First-principles data

formula  symmetry  system  theory  result
CrI2Cl  -  sheet  DFT (r2SCAN)  conduction band minimum below the vacuum level 4.74 eV
ordered Sn₀.₂₅Si₁.₂₅Ge₀.₅C  Pm, no. 6  -  DFT-PBE  V/N 15.4 Å³/atom